Calculated properties

A F-for-O substitution in Lu1 O6 Pb2 Ta1 (P2_1/c) was studied in a hydrogen-like model (on r²SCAN+rVV10's band mass) (remark: a hydrogen-like estimate), where its impurity donor depth below the bottom of the conduction band with the HSE06 hybrid functional equals 0.00 eV and its depth of the deepest CTL from the closest band edge (HSE06 hybrid functional) equals 0.00 eV.
Within a hydrogen-like model (on r²SCAN's band mass), a Mg-for-Li substitution in Al1 Ge1 Li1 N4 Si1 (I-4) (remark: a hydrogen-like estimate) is found to have an impurity donor depth below the bottom of the conduction band with the HSE06 hybrid functional of 0.08 eV and a depth of the deepest CTL from the closest band edge (HSE06 hybrid functional) of 0.08 eV.